DFT results

[transition-state theory on rev-vdW-DF2//r2SCAN+rVV10] a-HfO2 with a surface OH coverage of 6.7 per nm², reaction O-[C3H9Si]* + ZnEt2 → O-ZnEt* + [C3H9Si]Et (ZnEt2 = diethylzinc) at a full inhibitor layer of (dimethylamino)trimethylsilane (bound by SiMe3(NMe2) + H* → SiC3H9* + C2H7N; 2.5 per nm²), less one molecule per cell,, 1.19 nm² cell, gas at 10 Pa (remark: not checked against measurements; one patch of a glass that a learned potential made; with estimated vibrations): lg(k/s⁻¹) for the reaction starting from the adsorbed state, 250 °C = -7.8
[transition-state theory on optB88-vdW//r2SCAN+rVV10] bare TiN(100), reaction InMe3 → C3H8In* + H* (by C-H scission, on the surface's metal atoms; InMe3 = trimethylindium) at a full inhibitor layer of butanethiol (bound by BuSH → C4H9S* + ½ H2; 5.6 per nm²), less one molecule per cell,, 1.78 nm² cell, gas at 10 Pa (remark: not checked against measurements; from a constrained structure, not a true saddle; its electronic state is in doubt; the final products' energy is unknown; the reference layer relaxed to a lower form; with estimated vibrations): log10 of the net turnover frequency in s⁻¹ at 150 °C, neglecting competing reactions = -26.2, log10 of the net turnover frequency in s⁻¹ at 250 °C, neglecting competing reactions = -21.5, log10 of the net turnover frequency in s⁻¹ at 350 °C, neglecting competing reactions = -18.3
[HSE06-D3(BJ)//r2SCAN+rVV10] a-SiO2 with a surface OH coverage of 4.1 per nm², reaction [C7H5O2]* + Ru(EtCp)2 → EtCp* + [C7H5O2]Ru(EtCp) (Ru(EtCp)2 = bis(ethylcyclopentadienyl)ruthenium) at a full inhibitor layer of benzoic acid (bound by PhCOOH + OH* → C7H5O2* + H2O; 3.4 per nm²), 1.45 nm² cell (remark: not checked against measurements; from a constrained structure, not a true saddle; one patch of a glass that a learned potential made; the slab has a lower form): transition-state energy referenced to the reactants at infinite separation = 4.94 eV, energy barrier with respect to the adsorbed state = 5.78 eV
[transition-state theory on rev-vdW-DF2//r2SCAN+rVV10] bare Cu(111), TiBr4 adsorbed on a full inhibitor layer of butanethiol (bound by BuSH → C4H9S* + ½ H2; 6.1 per nm²), 1.48 nm² cell, gas at 10 Pa (remark: not checked against measurements; with estimated vibrations): log10(equilibrium coverage) of the molecularly adsorbed species at 400 °C, as a fraction of sites and with reactions neglected = -10.0
[transition-state theory on r2SCAN+rVV10] W(110), with half a layer of O in threefold hollows (2×1), bis(ethylcyclopentadienyl)ruthenium adsorbed on a full inhibitor layer of (dimethylamino)trimethylsilane (bound by SiMe3(NMe2) → SiC3H9* + C2H6N*; 1.2 per nm²), less one molecule per cell,, 1.70 nm² cell (remark: not checked against measurements; with estimated vibrations): Arrhenius Ea for molecular desorption at 250 °C = 1.04 eV, log10 of the desorption prefactor of the molecularly adsorbed species in s⁻¹ at 250 °C = 18.2, decadic logarithm of the molecular desorption rate constant in s⁻¹ at 150 °C = 5.8, decadic logarithm of the molecular desorption rate constant in s⁻¹ at 250 °C = 8.2, decadic logarithm of the molecular desorption rate constant in s⁻¹ at 350 °C = 9.8
[transition-state theory on rev-vdW-DF2//r2SCAN+rVV10] bare Ru(0001), reaction HfCl4 → HfCl3* + Cl* at a full inhibitor layer of octylphosphonic acid (bound by OctPO3H2 → PC8H18O3* + ½ H2; 5.7 per nm²), 1.57 nm² cell, gas at 10 Pa (remark: not checked against measurements; from a constrained structure, not a true saddle; includes a rearrangement of the surface; the final products' energy is unknown; with estimated vibrations): log10 of the net turnover frequency in s⁻¹ at 150 °C, neglecting competing reactions = -41.5, log10 of the net turnover frequency in s⁻¹ at 250 °C, neglecting competing reactions = -33.7, log10 of the net turnover frequency in s⁻¹ at 350 °C, neglecting competing reactions = -28.4